Computed values

[HSE] unsaturated As bond with As, Ga and In back-bonds, one each, near the interface of Al2O3 on As-terminated In0.5Ga0.5As(001), 1.4 Å into the In0.5Ga0.5As from interface 2, the lower As-terminated (001) face of In0.5Ga0.5As against Al2O3, total charge 0, reaction: As-H → H in one of that atom's back bonds (remark: one path at one site in one model; the bonds that change differ from those named; not checked against measurements): energy of the transition state relative to the neutral passivated site alone = 1.00 eV, energy of the final state relative to the neutral passivated site alone = -0.49 eV